Calculated properties

We ran mBEEF on the (0001) face of hexagonal Pt<sub>3</sub>U (t<sub>film</sub> = 5.0 Å) and found that its net magnetic moment is 0.39 μB/atom.
We ran TASK on a (010) film of Ca2MnO4 (about 14 Å thick (on the ordered crystal's own axes), with Pb for the outermost Ca) and found that its net magnetic moment is 0.43 μB/atom.
We ran LDA (VWN) on a 2D form of 1T-vanadium dibromide (1 monolayer) (remark: not the ground state) and found that its net magnetic moment is 1.00 μB/atom.
When a 2D form of tetragonal ClFeO<sub>4</sub>W [P4/nmm, tetragonal] (2 monolayers) is calculated with vdW-DF-cx (remark: not the ground state), the net magnetic moment is 0.71 μB/atom.